{"compound": "reaction TaF5* → TaF4* + F* on Al-terminated Al3Ta(110) precovered with 5.0 C2H5 per nm²", "system": "surface cell area 1.4 nm²", "method": "harmonic transition-state theory on optB88-vdW//rev-vdW-DF2", "remark": "the same calculation in rev-vdW-DF2 missed its lab check on clean surfaces' barriers; the layer rearranges into a higher form than its reference, and a lower one may exist; may be too fast, as any rise to the separated fragments isn't counted", "log10 of the forward rate coefficient in s⁻¹ at 200 °C": 10.8, "log10 of the forward rate coefficient in s⁻¹ at 300 °C": 11.1, "log10 of the forward rate coefficient in s⁻¹ at 400 °C": 11.3, "log10 of the unblocked reaction probability per gas-surface encounter at 300 °C (no blocking by the layer)": -0.4}
{"compound": "rutile germania", "system": "technetium-on-germanium substitution, charge +1, spin 1, about C2h symmetry, nucleus: Ge with 6 O at 1.87 to 1.95 Å, 3.48 Å from the atom with the most spin, mean of 2 alike", "method": "DD-PBE0 on HSE06 geometries", "remark": "the ground state is unsure", "e²qQ/h of ⁷³Ge [MHz]": 19.5, "net spin within the atom's Voronoi cell [electrons]": 0.004}
{"compound": "a Ge dangling bond (backed by two Si and one Ge) with N in place of the Ge near the interface of SiO2 on relaxed Si0.5Ge0.5(001)", "system": "0.9 Å into the Si0.5Ge0.5 from interface 1", "method": "DFT-r2SCAN", "remark": "one site in one model; not checked against measurements", "passivation reaction energy (negative if exothermic) exchanging atoms with N2 molecules and Ge (Fermi level at mid-gap of Si0.5Ge0.5) [eV]": -0.36}
{"compound": "fluorine interstitial defect in a-Ga-Zn-O, Ga/Zn = 2/1", "system": "charge -1, as a fluoride ion, with F bonded to Zn at 2.01 Å, Ga at 2.07 Å, Zn at 2.20 Å", "method": "DFT-r2SCAN", "remark": "a learned potential made the glass", "wavenumber of the highest harmonic normal mode of the defect in a frozen host [cm-1]": 376, "Bader partial charge on that fluorine [e]": -0.80}
{"compound": "one W interstitial in carbon-doped oxide (SiCOH) with one in four bridges being CH2", "system": "in charge state 0, mean value across supercells", "method": "PBEsol on r2SCAN geometries", "remark": "not checked against measurements; the glass is a bond-switching model; an electronic state is unsure; a saddle is unconfirmed; a lower path may be missing", "barrier to diffuse 10 Å from its lowest-energy site [eV]": 3.40}
{"compound": "bare (1-102) surface of α-Al2O3", "system": "S atom (bonded to H and C, and to Al of the surface; donating an H bond to O) of intact adsorbed EtSH, 0.82 nm⁻² coverage", "method": "r2SCAN ΔSCF on r2SCAN+rVV10 geometries", "remark": "not checked against measurements; at best metastable, as a reacted form is lower", "S 2p3/2 core-level shift (CLS) referenced to S bonded to H and C in gas-phase C2H5SH [eV]": -0.36, "initial-state part of the S 2p3/2 shift (relative to S bonded to H and C in gaseous EtSH) [eV]": 1.06, "final-state (screening) part of the S 2p3/2 shift (relative to S bonded to H and C in gaseous EtSH) [eV]": -1.42}
{"compound": "OsAl", "space_group": "Pm-3m", "system": "self-supporting film (orientation (100), thickness 3.15 nm), 21 atomic layers, symmetric Al termination", "method": "DFT-r2SCAN", "remark": "this method missed its lab check on elements' work functions", "electron work function [eV]": 3.05}
{"compound": "adsorbate-free, TiO2-terminated (001) slab of tetragonal SrTiO3", "system": "etch step Br2(g) → Br (on 1 O) + Br (on 1 Ti) (Br2 breaking its Br-Br bond), 1.21 nm² surface cell", "method": "transition-state theory on ωB97M-V//r2SCAN+rVV10", "remark": "not checked against measurements; a lower path may exist", "log10 of the reaction rate per free site (s⁻¹) from the gas at 1 Torr and 25 °C": 2.9, "log10 of the reaction rate per free site (s⁻¹) from the gas at 1 Torr and 250 °C": 2.2, "log10 of the reaction rate per free site (s⁻¹) from the gas at 1 Torr and 600 °C": 2.0, "log10 of the rate constant (s⁻¹) from the adsorbed state at 25 °C": 6.6, "log10 of the rate constant (s⁻¹) from the adsorbed state at 250 °C": 9.0, "log10 of the rate constant (s⁻¹) from the adsorbed state at 600 °C": 10.2}
{"compound": "decomposition of chemisorbed or physisorbed CH3CCH to surface-bound CH2CCH and H on Hf/N-terminated HfN(100)", "method": "optB88-vdW//rev-vdW-DF2", "remark": "the same calculation in rev-vdW-DF2 missed its lab check", "energy barrier for the surface reaction from the adsorbed initial state [eV]": 1.14, "transition-state energy referenced to the vapor-phase reactant [eV]": -0.70}
{"compound": "acid attack by aqueous H3O⁺ on the silicon nitride model cluster SiF3-NHSiH3 with hydrolysis of its Si–N bond", "system": "4 extra explicit H2O, [etchant] = 1 M, associative pathway", "method": "ωB97M-V/C-PCM//B3LYP-D4", "remark": "this method missed its lab check; no saddle was found, so a constrained structure stands in for it; probably too high, as the hydronium must stay beside the bond", "Gibbs free energy of TS3 (Si-N bond cleavage) relative to the separated reactants at 25 °C [kJ/mol]": 22.0}
{"compound": "Ge4Se3S", "space_group": "P-1", "system": "Rh on Ge's site, an ordered alloy, on the 2i site with 1 S + 2 Se neighbours at a mean 2.53 Å", "method": "r2SCAN+rVV10", "QTAIM charge of the Rh atom with the defect in the +1 charge state [e]": 0.26, "QTAIM charge of the Rh atom with the defect in the 0 charge state [e]": 0.20, "QTAIM charge of the Rh atom with the defect in the -2 charge state [e]": -0.08, "QTAIM charge of the Rh atom with the defect in the -3 charge state [e]": -0.20}
{"compound": "otherwise clean GaAs(111)A-2×2", "system": "reaction C2H5* → C2H5(g) (desorption of a radical) at a surface Ga atom, one As neighbor left uncapped, A_cell = 1.66 nm²", "method": "r2SCAN+rVV10", "remark": "not checked against measurements", "E_desorption [eV]": 1.35}
{"compound": "TiBr4 adsorbed on an aluminum-terminated Al3Ti(110) slab precovered with 17.1 hydrogen atoms per nm²", "system": "surface cell area 1.4 nm²", "method": "rev-vdW-DF2", "remark": "this method missed its lab check on clean surfaces; the program warned about an electronic state; the search may have missed a lower arrangement of the layer; it binds differently on the clean surface", "shift in adsorption energy vs. the clean surface (positive if weaker) [eV]": 0.98}
{"compound": "amorphous Ga-Zn oxide (Ga:Zn = 1:2)", "system": "O atom (bonded to 1 Ga and 3 Zn; 3.31 Å from the defect) at an O vacancy (charge 0; the missing O was bonded to 4 Zn; nearest metals Zn at 1.5 Å, Zn at 1.6 Å, Zn at 1.9 Å, Zn at 2.2 Å and Zn at 3.1 Å)", "method": "DFT-r2SCAN", "remark": "such values missed their lab check; a learned potential made the glass", "NQCC C_Q for ¹⁷O [MHz]": 2.29, "electric-field-gradient (EFG) asymmetry η": 0.84}
{"compound": "amorphous ternary oxide containing indium and gallium in a mole ratio of 1 to 5", "system": "O atom (bonded to 3 Ga; 3.88 Å from the defect) at an O vacancy (charge 0; the missing O was bonded to 3 Ga; nearest metals Ga at 1.4 Å, Ga at 1.7 Å, Ga at 2.8 Å, Ga at 3.1 Å and Ga at 3.3 Å)", "method": "HSE06 on r2SCAN geometries", "remark": "such values missed their lab check; a learned potential made the glass; includes a lasting rearrangement of the glass", "NQCC C_Q for ¹⁷O [MHz]": 6.33}
{"compound": "silicon (Si)", "system": "monovacancy paired with bismuth on a lattice site, charge +1, spin 1, about Cs symmetry, nucleus: Si with 3 Si at 2.34 to 2.37 Å and 1 Bi at 2.77 Å, 4.52 Å from the atom with the most spin", "method": "PBEsol on HSE06 geometries", "remark": "the ground state is unsure; not a gapped ground state in this method; rough, as it's sensitive to the k-mesh; the isotropic part lacks core polarization", "isotropic hyperfine constant a(²⁹Si) [MHz]": -4.68, "anisotropic part b of the silicon-29 hyperfine interaction (where A∥ = a + 2b) [MHz]": -1.94}
{"compound": "InAlP2", "space_group": "P-4m2", "system": "boron-on-phosphorus substitution", "method": "DFT-HSE06", "charge-state transition level (0/1−) referenced to the VBM [eV]": 0.50, "charge-state transition level (0/1−) under the CBM [eV]": 1.77, "charge-state transition level (1−/2−) referenced to the VBM [eV]": 1.01, "charge-state transition level (1−/2−) under the CBM [eV]": 1.26}
{"compound": "borosilicate glass with four B to 15 Si (modelled as Si30B8O72)", "system": "one HF molecule, at one cell's bottleneck, in a ring of 8 Si and 8 O atoms, centred 1.85 Å from the nearest atom of the undisturbed glass, closest contact H to O 1.63 Å", "method": "r2SCAN+rVV10", "remark": "the glass is a bond-switching model", "jump length across the barrier [Å]": 2.5, "largest net host-atom displacement for the hop across the barrier [Å]": 0.4, "Em of that single hop from its higher-energy site (coarser settings) [eV]": 0.06, "single-hop migration barrier from the deeper site (coarser settings) [eV]": 0.13}
{"compound": "amorphous ternary oxide containing gallium and zinc in a mole ratio of 1 to 5", "system": "Zn atom (neighbours O at 1.93, 1.95, 1.97 and 2.07 Å; nearest metal Zn at 2.71 Å; 3.67 Å from the defect) at an O vacancy holding one H (charge 0; as H on metal; the missing O was bonded to 4 Zn; nearest metals Zn at 1.8 Å, Zn at 1.9 Å, Zn at 2.1 Å, Zn at 2.4 Å and Zn at 3.6 Å)", "method": "LAK on r2SCAN geometries", "remark": "a learned potential made the glass; this form is never the stable one in HSE06", "Ns↑ − Ns↓ in the atom's PAW sphere [electrons]": 0.003, "p-orbital spin population in the atom's PAW sphere [electrons]": 0.002, "on-site d spin population (PAW sphere) [electrons]": 0.001}
{"compound": "amorphous 1:1:4 indium-gallium-zinc oxide", "system": "O atom (neighbours Ga at 1.90 Å (which has 4 O), Ga at 1.93 Å (4 O), Zn at 2.04 Å (4 O), In at 2.33 Å (5 O); 3.16 Å from the defect) at an O vacancy (charge 0; the missing O was bonded to 2 In and 2 Zn; nearest metals In at 1.5 Å, Zn at 1.8 Å, Zn at 2.2 Å, Ga at 3.0 Å and In at 3.1 Å)", "method": "LAK ΔSCF on r2SCAN geometries", "remark": "not checked against measurements; a learned potential made the glass", "core-electron binding energy shift ΔCEBE of O 1s from the O mean in the defect-free film [eV]": 0.73}
{"compound": "HZO (HfZrO4)", "space_group": "Pc", "system": "lanthanum-on-zirconium substitution paired with an aluminum-on-zirconium substitution, polar orthorhombic phase, Hf and Zr in alternate (001) planes, charge -2, atom: Al with 5 O at 1.83 to 2.12 Å, part of the defect", "method": "r2SCAN ΔSCF", "remark": "such values missed their lab check, which had only other elements", "Al 2p XPS chemical shift vs. Al on the Hf site (q = -1) [eV]": -0.23, "initial-state contribution to the Al 2p core-level shift relative to substitutional Al on the Hf site in charge state -1 [eV]": -0.27, "final-state screening term in ΔEB(Al 2p) relative to Al_Hf(q = -1) [eV]": 0.04}
{"compound": "corundum-type gallium(III) oxide", "system": "arsenic-on-oxygen substitution, q = -1", "method": "r2SCAN + T-matrix", "remark": "not checked against measurements; the defect's scattering is probably a little low; a charged defect's resonance can depend on the cell's size", "frequency of the lowest phonon-scattering resonance, sharp or broad, determined from scattering phase shifts [THz]": 2.0}
{"compound": "the aqueous oxidation of the Si-Si bond of Si(OH)-Si at a corner of a ten-atom cage cut from silicon and capped with H, as on a (111) face (a cluster model of silicon) by H2O2 with NH3", "system": "3 further explicit waters, etchant at 1 mol/L, its parts already together, multistep oxidation", "method": "LC-ωPBE-D3(BJ)/SMD//B3LYP-D4", "remark": "this method missed its lab check", "G_rel of the reactant complex (RC) at 25 °C, with the infinitely separated reactants set to zero [kJ/mol]": 14.1, "activation free energy from the separated reactants to the first transition state (Si–O bond formation) at 25 °C [kJ/mol]": 47.9, "ΔG of the first intermediate (adduct) vs. separated reactants at 25 °C [kJ/mol]": 47.3, "Gibbs free energy change at 25 °C from the separated reactants to the second intermediate, with the bond broken and a new group bonded to the central atom [kJ/mol]": 76.9, "Gibbs energy ΔG of the post-reactive complex relative to the reactants at infinite separation (25 °C) [kJ/mol]": -478.3}
{"compound": "gallium nitride (GaN)", "system": "manganese-on-gallium substitution paired with an indium-on-gallium substitution, charge 0, spin 2, about Cs symmetry, nucleus: Ga with 4 N at 1.93 to 1.96 Å, 3.23 Å from the atom with the most spin, mean of 2 alike", "method": "DFT-HSE06", "remark": "the isotropic part lacks core polarization", "principal value of A(⁶⁹Ga) closest to zero [MHz]": 16.3, "intermediate-magnitude principal value of the ⁶⁹Ga hyperfine tensor [MHz]": 16.7, "largest-magnitude principal value of the ⁶⁹Ga hyperfine tensor [MHz]": 20.5}
{"compound": "gaseous Y(OAc)2", "system": "name: bis(acetato)yttrium", "method": "ωB97M-V//ωB97X-D3(BJ)", "remark": "not checked against measurements", "adiabatic ionization energy [eV]": 5.10}
{"compound": "gaseous AuI2", "system": "name: gold diiodide", "method": "binary-encounter-Bethe (BEB) theory on Hartree-Fock orbitals with an ωB97M-V threshold", "remark": "not checked against measurements", "Maxwellian EII rate coefficient at kT_e = 2 eV [m³/s]": 7.5e-16}
{"compound": "interstitial H defect in the near-interface region of an amorphous SiO2/monolayer MoS2 stack", "system": "ML MoS2, d = 0.4 Å from interface 1, coordinated by 1 O for q = +1 and by 1 S for q = -1", "method": "HISS", "remark": "one site in one model; the same calculation in HSE06 missed its lab check", "(0/-1) charge transition level above the VBM of monolayer MoS2 [eV]": 1.88}
{"compound": "amorphous ternary oxide containing indium and zinc in a mole ratio of 1 to 2", "system": "Zn atom (neighbours O at 1.95, 1.98, 2.03, 2.10 and 2.46 Å; nearest metal Zn at 2.70 Å), defect-free, melt-quenched sample 3", "method": "DFT-r2SCAN", "remark": "not checked against measurements; a learned potential made the glass", "initial-state ΔBE(Zn 1s) vs. the Zn mean in the defect-free film [eV]": 0.02}
{"compound": "rutile GeO2 (P42/mnm) with Nb/(Nb+Ge) = 4.17% (1.5×10²¹ cm⁻³)", "system": "non-SOC calculation, ordered array of neutral impurities, host at its undoped r2SCAN lattice constants", "method": "DFT-r2SCAN", "remark": "not checked against measurements", "E − E_VBM of the second-lowest majority-spin Nb d level in the conduction band, band average [eV]": 4.23, "lower band edge of the next-to-lowest majority-spin Nb d level inside the conduction band, above EV [eV]": 4.21, "top of the second-lowest spin-majority Nb d sub-band lying in the conduction band relative to the valence band maximum [eV]": 4.27, "occupation of the second-lowest majority-spin Nb d level in the CB [%]": 0.0, "Nb weight of the second-lowest majority-spin Nb d level in the CB [%]": 76}
{"compound": "platinum dialuminide (PtAl2)", "space_group": "Fm-3m", "system": "interstitial boron (B_i) diffusion, B on the Pt site with that atom kicked out in the ground state, at the highest saddle point for 3D diffusion, where B has 2 Al and 2 Pt neighbors", "method": "DFT-r2SCAN", "lower vibrational energy ħω of B perpendicular to the migration path (host atoms fixed) [meV]": 96, "higher vibrational energy ħω of B perpendicular to the migration path (host atoms fixed) [meV]": 99}
{"compound": "clean InP(110)", "system": "reaction NH3(g) → NH2* + H* (dissociative adsorption; NH2 goes to the In atom and H to the P atom) at two bonded surface atoms (bare In and bare P), 1.47 nm² cell", "method": "r2SCAN+rVV10", "remark": "this method missed its lab check on barriers", "activation energy from the adsorbed state [eV]": 2.01, "TS energy relative to isolated reactants [eV]": 0.74, "activation energy of the backward reaction [eV]": 0.23}
{"compound": "near-interface V_As in a pseudomorphic Al0.25Ga0.75As/GaAs(001) heterostructure", "system": "3.5 Å into the GaAs from interface 1, at a site bonded to 4 Ga, Fermi level at the VBM of GaAs, against grey As", "method": "DFT-HSE06", "remark": "one site in one model; the defect moves or rebonds away from this site; not converged with the cell's size; not checked against measurements", "E^f (q = -2) [eV]": 5.54, "E^f (q = -3) [eV]": 6.26}